DFT results

C₆N₄ (P2₁/c), at 1 gigapascals
functional: rVV10
computed lowest direct bandgap: 1.903 eV

ZrTiOSe (P-6m2)
functional: r2SCAN meta-GGA
density of states N(E) averaged over approximately EF ± 0.2 eV: 0.649 states/eV per atom